Calculated properties

* (CH3)3CNH2 adsorbed on Ru(0001) precovered with 0.6 cymene per nm², 1.59 nm² cell, cymene: p-cymene: rev-vdW-DF2 shortest bond from adsorbate N to surface Ru 2.24 Å, longest C-C bond length within the adsorbate 1.54 Å, C-N bond length within the adsorbate 1.51 Å